Relaxed structures from a DFT study of these cases:
- an N vacancy with added H near the interface of Si3N4 on Si(001)
- an N vacancy near the interface of Si3N4 on Si(001)

They can include metastable forms and reference structures, such as a clean host or a free molecule. Learned potentials proposed many of the starting structures, and made any amorphous part.

A periodic cell (H19N71Si163, charge +2), relaxed in r2SCAN:
253
Lattice="11.5491 0 0 0 11.5491 0 0.5542 0.4135 28.1478" pbc="T T T"
N 6.837 3.533 0.024
N 11.373 5.046 0.078
Si 6.575 8.941 0.087
N 6.569 10.625 0.166
H 0.084 6.006 0.274
N 4.015 3.982 0.485
N 4.153 0.187 0.613
Si 9.729 0.45 0.825
Si 9.909 4.56 0.987
Si 9.726 8.451 0.982
Si 2.459 3.486 1.165
Si 5.626 3.808 1.222
Si 2.807 7.734 1.334
Si 2.537 11.516 1.275
Si 5.647 11.405 1.455
Si 5.202 7.829 1.564
Si 9.972 2.375 2.223
Si 2.109 5.679 2.355
Si 9.76 6.388 2.386
Si 5.88 5.808 2.523
Si 9.632 10.195 2.488
Si 5.986 1.927 2.582
Si 2.154 9.634 2.598
Si 2.263 1.82 2.714
Si 5.716 9.665 2.957
Si 8.034 2.173 3.72
Si 0.173 6.066 3.711
Si 0.199 2.163 3.795
Si 7.867 6.058 3.781
Si 0.092 9.887 3.778
Si 3.956 5.779 3.893
Si 7.828 9.849 3.962
Si 4.143 1.943 4.059
Si 3.833 9.736 4.234
Si 0.178 4.12 5.114
Si 7.927 4.086 5.117
Si 0.158 7.935 5.149
Si 0.16 0.236 5.189
Si 7.89 0.281 5.216
Si 7.851 7.892 5.25
Si 4.042 3.937 5.305
Si 3.941 7.703 5.326
Si 4.003 0.133 5.489
Si 9.824 4.071 6.516
Si 9.804 0.194 6.588
Si 2.058 4.044 6.562
Si 6.017 4.043 6.556
Si 5.925 7.849 6.599
Si 2.012 7.858 6.615
Si 9.805 7.87 6.558
Si 2.01 0.218 6.674
Si 6.011 0.199 6.673
Si 9.807 2.159 7.905
Si 9.811 5.96 7.934
Si 9.801 9.79 7.938
Si 2.036 2.163 7.974
Si 5.974 2.158 7.969
Si 2.048 5.944 7.955
Si 5.966 5.943 7.953
Si 2.065 9.791 7.958
Si 5.967 9.773 7.962
Si 4.005 2.165 9.278
Si 7.907 2.16 9.302
Si 11.683 2.158 9.33
Si 11.708 5.945 9.332
Si 4.004 5.974 9.272
Si 7.885 5.964 9.302
Si 4.014 9.799 9.287
Si 7.88 9.762 9.322
Si 11.715 9.782 9.328
Si 4.011 0.203 10.585
Si 7.887 0.199 10.592
Si 11.713 0.199 10.624
Si 3.993 4.082 10.655
Si 7.883 4.077 10.692
Si 11.712 4.059 10.72
Si 7.874 7.845 10.713
Si 4.011 7.872 10.671
Si 11.733 7.858 10.703
Si 5.945 0.237 11.909
Si 2.104 0.224 11.954
Si 5.913 4.1 12.004
Si 9.79 11.692 11.959
Si 2.106 4.081 12.067
Si 9.798 4.074 12.067
Si 9.813 7.836 12.057
Si 2.112 7.875 12.083
Si 5.916 7.871 12.062
Si 9.786 2.071 13.27
Si 5.872 2.151 13.285
Si 9.8 9.781 13.346
Si 2.079 9.879 13.33
Si 5.975 9.893 13.274
Si 2.146 2.121 13.354
Si 5.89 5.943 13.487
Si 2.103 5.958 13.519
Si 9.86 5.963 13.5
Si 7.815 2.032 14.533
Si 11.718 2.026 14.58
Si 4.052 10.05 14.581
Si 7.866 9.766 14.667
Si 11.711 9.783 14.709
Si 4.045 2.206 14.788
Si 7.873 5.948 14.767
Si 11.767 5.946 14.958
Si 3.991 5.993 14.974
Si 7.984 3.885 15.932
Si 4.095 8.202 15.929
Si 7.827 11.731 15.943
Si 11.655 11.731 16.009
Si 11.695 3.802 16.066
Si 7.798 7.869 16.106
Si 4.022 0.303 16.158
Si 11.845 7.979 16.241
Si 3.881 3.952 16.444
H 9.622 9.787 17.153
Si 9.697 0.673 17.273
Si 9.787 3.17 17.283
Si 6.129 4.034 17.267
Si 9.75 8.294 17.306
Si 5.892 8.377 17.398
Si 2.37 8.631 17.396
Si 6.013 11.54 17.427
Si 1.997 11.771 17.398
Si 1.758 3.318 17.713
N 6.047 9.952 18.135
N 2.136 10.219 18.251
H 7.438 1.407 18.422
N 1.638 1.646 18.482
N 2.788 7.343 18.525
N 6.494 1.128 18.695
N 5.636 7.217 18.666
N 9.771 4 18.884
N 6.644 4.373 18.868
N 1.287 4.519 18.924
H 11.594 7.168 18.93
H 6.783 9.945 18.851
H 6.468 6.779 19.041
N 3.983 4.934 19.408
Si 4.184 6.688 19.374
Si 9.957 11.14 19.394
Si 1.383 7.286 19.54
N 11.162 9.869 19.456
Si 9.839 8.703 19.614
Si 8.202 4.122 19.663
Si 11.302 4.247 19.765
Si 1.282 10.109 19.784
Si 0.788 1.363 20.044
Si 5.321 4.021 20.087
N 8.773 10.076 20.109
N 10.685 0.853 20.235
Si 6.296 1.771 20.273
Si 2.431 4.811 20.258
H 10.068 1.629 20.446
N 1.719 8.692 20.531
N 7.688 2.724 20.633
N 0.496 2.924 20.66
N 1.771 6.279 20.822
N 1.616 11.521 20.791
H 4.044 10.253 20.865
N 9.297 7.773 20.993
H 6.162 8.808 20.969
N 8.356 5.098 21.092
N 4.212 7.02 21.158
N 10.925 5.06 21.276
Si 2.645 7.655 21.521
N 5.891 0.717 21.592
N 5.709 4.751 21.629
H 6.55 5.331 21.586
Si 8.386 9.25 21.602
Si 9.592 6.175 21.7
N 6.646 9.316 21.709
N 3.084 4.257 21.78
N 4.014 10.399 21.876
Si 11.225 3.474 22.048
Si 8.271 3.632 22.009
Si 4.309 5.554 22.182
Si 2.636 11.423 22.218
N 9.74 2.768 22.346
Si 5.696 10.586 22.344
N 3.169 1.559 22.387
Si 4.837 1.676 22.498
H 11.605 8.764 22.482
H 11.035 11.557 22.816
Si 2.468 3.092 22.88
N 11.317 7.961 23.031
N 2.445 8.058 23.095
N 0.792 3.01 23.225
N 8.982 9.552 23.236
N 9.29 6.427 23.429
N 7.982 3.827 23.712
Si 9.836 8.091 23.839
N 2.107 10.823 23.797
N 10.905 11.529 23.827
N 8.22 0.947 23.88
Si 9.091 2.425 23.9
N 4.238 5.882 23.875
Si 1.122 7.414 23.905
N 5.452 2.043 23.995
N 6.049 10.846 24.034
N 1.37 5.765 24.052
H 4.484 7.934 24.189
Si 9.247 11.084 24.207
Si 2.685 9.221 24.313
N 3.077 3.509 24.402
H 0.61 5.263 24.509
Si 8.388 5.345 24.499
Si 6.635 0.864 24.555
Si 2.828 5.199 24.748
N 4.332 8.821 24.657
Si 0.814 11.532 24.791
Si 11.966 2.73 24.862
N 7.03 6.306 24.89
Si 5.483 5.649 25.032
N 10.259 2.526 25.066
Si 4.434 2.824 25.202
N 1.417 8.413 25.305
Si 5.568 9.755 25.32
N 1.296 1.482 25.548
N 10.109 8.402 25.554
N 5.22 4.171 25.848
N 11.939 4.09 25.894
N 8.816 10.839 25.875
N 9.105 4.898 26.018
N 11.924 10.693 26.157
N 6.582 0.991 26.265
Si 10.296 3.738 26.255
N 6.986 8.849 26.279
Si 11.684 9.018 26.269
N 3.912 1.725 26.389
Si 6.757 7.092 26.449
Si 8.827 9.221 26.368
N 2.794 5.362 26.482
N 4.724 10.569 26.526
N 5.166 6.565 26.553
Si 2.28 1.717 26.99
H 4.041 10.012 27.025
Si 5.025 0.608 27.057
Si 4.416 5.124 27.103
Si 8.022 11.924 27.093
Si 1.398 4.59 27.163
H 10.249 3.251 27.629
Si 8.566 5.084 27.694
N 7.771 6.584 27.69
Si 12.001 11.057 27.844
N 9.056 1.332 27.924
N 2.038 3.201 27.946
H 2.987 8.338 28.049
N 11.611 9.226 28.031
N 2.028 11.88 28.026
H 7.736 2.98 28.133
H 8.362 7.307 28.089
N 8.85 8.988 28.07

A periodic cell (H19N71Si163, charge +2), relaxed in r2SCAN:
253
Lattice="11.5491 0 0 0 11.5491 0 0.5542 0.4135 28.1478" pbc="T T T"
N 6.844 3.536 0.022
N 11.387 5.033 0.079
Si 6.574 8.954 0.075
N 6.55 10.643 0.119
H 0.11 5.985 0.29
N 4.032 3.944 0.474
N 4.153 0.201 0.577
Si 9.717 0.457 0.81
Si 9.919 4.553 0.991
Si 9.726 8.462 0.977
Si 2.471 3.472 1.162
Si 5.638 3.803 1.228
Si 2.809 7.731 1.328
Si 2.542 11.516 1.254
Si 5.645 11.417 1.427
Si 5.206 7.83 1.553
Si 9.966 2.368 2.228
Si 2.119 5.673 2.352
Si 9.765 6.388 2.381
Si 5.883 5.809 2.521
Si 9.631 10.201 2.485
Si 5.987 1.921 2.587
Si 2.157 9.636 2.585
Si 2.262 1.807 2.711
Si 5.718 9.675 2.936
Si 8.031 2.162 3.731
Si 0.178 6.057 3.708
Si 0.197 2.148 3.798
Si 7.87 6.051 3.78
Si 0.095 9.884 3.776
Si 3.96 5.772 3.894
Si 7.825 9.848 3.958
Si 4.139 1.932 4.064
Si 3.837 9.733 4.225
Si 0.176 4.11 5.117
Si 7.924 4.079 5.122
Si 0.158 7.927 5.148
Si 0.158 0.224 5.201
Si 7.888 0.27 5.23
Si 7.848 7.887 5.248
Si 4.038 3.928 5.309
Si 3.942 7.7 5.324
Si 3.998 0.121 5.498
Si 9.821 4.059 6.522
Si 9.801 0.179 6.605
Si 2.054 4.033 6.57
Si 6.013 4.032 6.564
Si 2.012 7.847 6.618
Si 5.923 7.838 6.603
Si 9.802 7.859 6.559
Si 2.005 0.201 6.693
Si 6.006 0.185 6.687
Si 9.803 2.15 7.919
Si 9.803 5.949 7.94
Si 5.969 2.146 7.982
Si 2.029 2.153 7.989
Si 2.042 5.934 7.966
Si 5.959 5.931 7.962
Si 2.056 9.767 7.979
Si 5.962 9.755 7.976
Si 9.796 9.768 7.954
Si 7.901 2.148 9.318
Si 3.999 2.153 9.294
Si 7.878 5.948 9.315
Si 11.697 5.934 9.343
Si 3.999 5.957 9.287
Si 7.874 9.738 9.341
Si 4.009 9.774 9.306
Si 11.675 2.15 9.351
Si 11.704 9.746 9.354
Si 4.005 0.184 10.594
Si 7.88 0.181 10.603
Si 11.702 0.175 10.627
Si 3.988 4.069 10.678
Si 7.872 4.064 10.713
Si 11.7 4.059 10.743
Si 4.003 7.847 10.698
Si 7.861 7.819 10.74
Si 11.709 7.821 10.75
Si 5.939 0.22 11.919
Si 2.091 0.2 11.954
Si 5.905 4.084 12.036
Si 9.785 11.669 11.969
Si 2.099 4.077 12.09
Si 9.783 4.069 12.095
Si 2.104 7.83 12.116
Si 5.907 7.831 12.098
Si 9.779 7.79 12.115
Si 2.127 2.1 13.344
Si 5.871 2.125 13.305
Si 9.79 2.054 13.269
Si 2.06 9.851 13.327
Si 5.967 9.871 13.278
Si 9.78 9.764 13.368
Si 5.874 5.911 13.55
Si 2.124 5.928 13.589
Si 9.791 5.92 13.592
Si 7.835 2.019 14.531
Si 11.713 2.015 14.591
Si 4.034 10.008 14.566
Si 7.843 9.753 14.693
Si 11.701 9.769 14.717
Si 4.01 2.186 14.772
Si 7.798 5.86 14.915
Si 11.753 5.92 14.981
Si 4.013 5.926 15.09
Si 4.122 8.205 15.967
Si 7.822 11.736 15.953
Si 11.632 11.717 16.018
Si 3.987 0.275 16.107
Si 7.862 3.754 16.067
Si 11.693 3.786 16.09
Si 7.764 7.874 16.153
Si 11.842 7.964 16.247
Si 3.966 3.814 16.531
H 9.621 9.783 17.164
Si 9.677 0.674 17.287
Si 9.778 3.144 17.282
Si 9.744 8.289 17.302
Si 2.369 8.643 17.392
Si 5.97 11.692 17.393
Si 1.984 11.767 17.389
Si 5.899 8.525 17.466
Si 6.133 3.259 17.591
Si 1.79 3.303 17.708
N 6.048 10.133 18.203
N 2.129 10.226 18.257
N 1.631 1.627 18.497
N 6.167 1.59 18.478
N 2.795 7.385 18.555
N 5.666 7.359 18.745
N 9.791 3.985 18.891
N 6.637 4.318 18.946
N 1.325 4.517 18.935
H 6.461 6.754 18.917
H 11.594 7.179 18.927
H 6.834 10.104 18.865
N 4.027 5.014 19.442
Si 4.21 6.775 19.393
Si 9.93 11.136 19.386
Si 1.377 7.319 19.544
N 11.146 9.879 19.459
Si 9.833 8.695 19.604
Si 8.226 4.098 19.672
Si 11.323 4.245 19.754
Si 1.262 10.123 19.772
Si 0.737 1.353 20.024
N 8.753 10.063 20.103
Si 6.404 1.741 20.183
Si 5.37 4.181 20.176
Si 2.457 4.882 20.239
N 10.65 0.838 20.259
H 10.036 1.621 20.452
N 1.687 8.723 20.548
N 7.749 2.674 20.648
N 0.498 2.909 20.655
N 1.762 6.316 20.83
H 4.045 10.25 20.82
N 1.608 11.535 20.799
H 6.179 8.777 20.936
N 9.306 7.761 20.991
H 3.038 1.797 21.143
N 8.379 5.073 21.101
N 4.196 7.099 21.182
N 10.947 5.059 21.269
N 5.947 0.648 21.455
Si 2.622 7.698 21.527
H 6.591 5.496 21.644
Si 8.38 9.226 21.594
N 5.758 4.909 21.69
Si 9.608 6.165 21.697
N 6.641 9.271 21.701
N 3.111 4.327 21.77
N 4.022 10.397 21.832
Si 11.233 3.479 22.035
Si 8.3 3.616 22.019
N 3.215 1.643 22.145
Si 5.022 1.896 22.205
Si 4.316 5.659 22.208
Si 2.641 11.367 22.201
Si 5.711 10.581 22.291
N 9.767 2.768 22.365
H 11.601 8.749 22.466
H 11.036 11.573 22.791
Si 2.466 3.195 22.86
N 11.322 7.96 23.038
N 2.44 8.088 23.104
N 0.811 3.03 23.212
N 8.982 9.54 23.226
N 9.304 6.414 23.428
N 7.99 3.81 23.719
N 8.225 0.941 23.845
Si 9.837 8.084 23.837
N 2.149 10.862 23.798
N 10.912 11.523 23.802
N 5.418 2.011 23.852
Si 9.104 2.412 23.907
N 4.235 5.917 23.903
Si 1.128 7.431 23.917
N 6.057 10.834 23.984
N 1.386 5.78 24.067
H 4.484 7.926 24.186
Si 9.247 11.075 24.181
Si 2.704 9.233 24.331
N 3.097 3.511 24.371
Si 6.617 0.86 24.479
H 0.623 5.279 24.522
Si 8.402 5.333 24.5
N 4.345 8.815 24.656
Si 2.841 5.21 24.762
Si 0.812 11.546 24.778
Si 11.978 2.739 24.852
N 7.046 6.301 24.883
Si 5.504 5.641 25.031
N 10.277 2.515 25.068
Si 4.464 2.8 25.126
N 1.426 8.437 25.312
Si 5.59 9.756 25.288
N 1.313 1.49 25.522
N 10.115 8.405 25.551
N 5.241 4.143 25.805
N 8.815 10.84 25.848
N 11.953 4.092 25.887
N 9.117 4.883 26.02
N 11.916 10.711 26.141
N 6.58 1.005 26.196
N 3.927 1.719 26.328
Si 10.311 3.728 26.261
N 6.993 8.844 26.26
Si 11.681 9.035 26.267
Si 6.774 7.086 26.447
Si 8.828 9.226 26.359
N 2.817 5.339 26.485
N 4.738 10.574 26.488
N 5.193 6.528 26.561
Si 5.038 0.612 27.019
Si 2.303 1.715 26.963
H 4.082 10.004 27.008
Si 8.016 11.937 27.048
Si 4.444 5.078 27.093
Si 1.412 4.577 27.165
H 10.288 3.244 27.635
Si 8.58 5.083 27.697
N 7.799 6.589 27.681
Si 12 11.074 27.833
N 9.051 1.334 27.893
N 2.058 3.185 27.933
H 2.99 8.332 28.042
N 11.609 9.246 28.023
N 2.038 11.881 27.998
H 7.742 2.983 28.125
H 8.383 7.315 28.086
N 8.85 9.007 28.063

A periodic cell (H19N71Si163, charge +2), relaxed in r2SCAN:
253
Lattice="11.5491 0 0 0 11.5491 0 0.5542 0.4135 28.1478" pbc="T T T"
N 6.879 3.464 0.039
N 11.436 4.977 0.084
Si 6.601 8.875 0.072
H 0.08 5.966 0.193
N 6.62 10.563 0.192
N 4.053 3.858 0.453
N 4.181 0.147 0.593
Si 9.759 0.395 0.83
Si 9.963 4.492 0.97
Si 9.761 8.403 0.985
Si 2.488 3.413 1.132
Si 5.649 3.737 1.211
Si 2.57 11.481 1.25
Si 2.825 7.692 1.334
Si 5.667 11.349 1.436
Si 5.221 7.784 1.565
Si 9.993 2.322 2.245
Si 2.138 5.63 2.348
Si 9.793 6.329 2.389
Si 5.89 5.753 2.513
Si 9.647 10.139 2.513
Si 6.007 1.868 2.592
Si 2.166 9.596 2.598
Si 2.284 1.778 2.719
Si 5.72 9.616 2.964
Si 8.049 2.132 3.736
Si 0.202 6.015 3.708
Si 0.225 2.119 3.806
Si 7.883 6.014 3.769
Si 0.105 9.857 3.786
Si 3.974 5.736 3.895
Si 7.826 9.825 3.971
Si 4.16 1.906 4.064
Si 3.835 9.716 4.239
Si 0.19 4.085 5.132
Si 7.933 4.054 5.127
Si 0.169 0.203 5.215
Si 7.9 0.25 5.241
Si 0.169 7.896 5.154
Si 7.857 7.853 5.249
Si 4.048 3.9 5.319
Si 3.959 7.664 5.329
Si 4.005 0.1 5.513
Si 9.831 4.046 6.525
Si 9.81 0.171 6.613
Si 2.069 4.019 6.58
Si 6.026 4.02 6.568
Si 2.021 7.845 6.616
Si 5.934 7.83 6.606
Si 9.807 7.849 6.558
Si 2.012 0.199 6.703
Si 6.015 0.177 6.693
Si 9.806 2.143 7.927
Si 9.806 5.942 7.941
Si 2.037 2.147 8.004
Si 5.971 2.138 7.987
Si 2.055 5.928 7.964
Si 5.959 5.92 7.966
Si 2.066 9.766 7.98
Si 5.968 9.75 7.981
Si 9.803 9.763 7.957
Si 4.008 2.167 9.305
Si 7.901 2.158 9.32
Si 11.703 5.948 9.335
Si 4.001 5.973 9.287
Si 7.882 5.958 9.311
Si 7.881 9.744 9.342
Si 4.012 9.78 9.307
Si 11.677 2.161 9.354
Si 11.708 9.75 9.352
Si 4.006 0.193 10.594
Si 7.876 0.192 10.6
Si 11.708 0.186 10.62
Si 3.985 4.09 10.681
Si 7.863 4.074 10.711
Si 11.703 4.076 10.736
Si 7.862 7.828 10.736
Si 11.725 7.833 10.746
Si 4.003 7.862 10.698
Si 5.935 0.239 11.921
Si 2.089 0.229 11.951
Si 5.902 4.134 12.04
Si 9.786 11.698 11.956
Si 2.093 4.108 12.088
Si 9.779 4.107 12.084
Si 5.904 7.85 12.092
Si 9.788 7.801 12.1
Si 2.111 7.851 12.126
Si 9.785 2.091 13.248
Si 2.107 2.134 13.338
Si 5.84 2.162 13.277
Si 9.785 9.784 13.328
Si 2.061 9.887 13.32
Si 5.973 9.88 13.274
Si 9.788 5.948 13.59
Si 2.129 5.952 13.598
Si 5.877 5.959 13.569
Si 7.808 2.086 14.48
Si 11.697 2.078 14.602
Si 4.038 10.049 14.565
Si 7.864 9.766 14.675
Si 11.686 9.82 14.693
Si 3.988 2.242 14.768
Si 7.805 5.928 14.941
Si 11.75 5.951 14.979
Si 4.012 5.94 15.115
Si 7.815 11.776 15.847
Si 7.826 3.799 16.03
Si 4.091 8.235 15.951
Si 11.571 11.766 15.999
Si 3.991 0.332 16.085
Si 11.694 3.842 16.121
Si 7.826 7.944 16.212
Si 11.805 8.016 16.203
Si 3.984 3.821 16.582
Si 9.602 0.769 17.238
Si 1.953 0.267 17.34
Si 9.727 3.243 17.262
Si 2.3 8.715 17.345
H 9.733 9.89 17.273
Si 9.812 8.391 17.412
Si 5.879 8.581 17.43
Si 6.015 11.772 17.364
Si 6.197 3.204 17.646
Si 1.796 3.342 17.762
N 6.019 10.195 18.118
N 2.037 10.289 18.19
N 1.616 1.648 18.414
N 6.36 1.56 18.462
N 2.627 7.534 18.563
H 11.573 6.626 18.698
N 5.558 7.508 18.746
N 9.698 4.072 18.854
N 6.608 4.428 18.86
N 1.275 4.491 19.013
H 6.342 6.924 19.026
H 6.395 10.14 19.063
N 3.899 5.19 19.328
Si 4.094 6.896 19.373
Si 1.098 7.352 19.406
Si 9.19 11.572 19.49
Si 8.134 4.18 19.686
Si 11.237 4.186 19.743
Si 10.123 8.645 19.736
N 10.838 0.309 19.918
Si 0.741 1.259 19.914
N 11.864 8.861 19.857
Si 1.582 10.077 19.87
H 4.741 2.862 19.971
Si 5.229 4.253 19.963
Si 7.171 1.242 20.118
Si 2.377 5.061 20.244
N 9.107 9.98 20.225
N 11.801 2.741 20.524
H 3.754 9.642 20.523
N 7.643 2.792 20.623
N 2.828 9.273 20.69
N 1.711 6.596 20.78
H 10.961 11.312 20.764
N 1.612 11.546 20.815
N 9.387 7.67 21.012
H 6.246 8.663 20.965
N 8.354 5.082 21.159
N 4.259 7.035 21.194
N 10.957 4.966 21.284
N 6.273 0.599 21.475
Si 2.781 7.791 21.512
N 5.646 4.729 21.575
H 6.516 5.265 21.594
Si 8.494 9.106 21.617
N 2.968 4.427 21.734
Si 9.642 6.093 21.73
N 6.756 9.201 21.663
Si 11.191 3.327 21.983
Si 8.272 3.571 22.011
N 3.196 1.64 22.216
Si 4.298 5.566 22.166
Si 2.673 11.487 22.237
N 9.712 2.654 22.348
Si 5.946 10.553 22.335
N 4.302 10.979 22.286
Si 4.837 1.146 22.386
H 11.617 8.773 22.573
Si 2.517 3.11 22.745
H 11.053 11.466 22.856
N 0.827 2.951 23.133
N 11.365 7.933 23.079
N 2.462 8.098 23.091
N 9.028 9.453 23.274
N 9.372 6.348 23.471
N 8 3.771 23.73
N 2.08 10.822 23.798
N 8.273 0.893 23.944
N 5.419 1.778 23.899
Si 9.11 2.372 23.911
N 4.277 5.866 23.872
Si 1.189 7.399 23.916
Si 9.886 8.01 23.881
N 10.899 11.465 23.859
N 1.43 5.754 24.051
N 6.35 10.672 24.068
H 4.488 7.91 24.198
Si 9.247 11.007 24.231
N 3.112 3.463 24.302
Si 2.722 9.25 24.317
H 0.642 5.246 24.437
Si 8.434 5.277 24.504
Si 6.673 0.769 24.554
Si 2.877 5.136 24.711
N 4.367 8.802 24.671
Si 12.027 2.711 24.786
Si 0.811 11.5 24.799
N 7.081 6.247 24.895
N 10.32 2.498 25.036
Si 4.465 2.699 25.047
Si 5.535 5.567 24.996
N 1.478 8.398 25.328
Si 5.655 9.691 25.3
N 1.305 1.455 25.538
N 10.161 8.327 25.603
N 5.264 4.049 25.748
N 11.994 4.059 25.853
N 8.863 10.764 25.921
N 9.147 4.83 26.037
Si 10.363 3.687 26.231
N 11.94 10.66 26.177
N 6.628 0.955 26.277
N 3.934 1.689 26.348
N 7.028 8.759 26.332
Si 11.729 8.978 26.277
Si 8.874 9.145 26.396
N 2.857 5.253 26.455
Si 6.797 6.995 26.462
N 4.812 10.534 26.505
N 5.223 6.429 26.561
Si 2.311 1.674 26.949
H 4.051 10.005 26.912
Si 5.057 0.587 27.015
Si 4.477 4.966 27.042
Si 1.446 4.53 27.129
Si 8.054 11.866 27.093
H 10.342 3.21 27.619
Si 8.607 5.012 27.695
N 7.803 6.505 27.724
N 9.083 1.278 27.946
N 2.054 3.14 27.943
Si 12.036 11.011 27.852
N 2.057 11.845 28.018
H 7.761 2.907 28.123
H 8.405 7.236 28.095
H 3.002 8.289 28.051
N 8.883 8.915 28.105
N 11.654 9.185 28.055
